Simulation summary

We ran r2SCAN on the (0001) surface of Zr5Ge3C in P63/mcm and found that its surface energy per unit area is 1.92 J/m^2.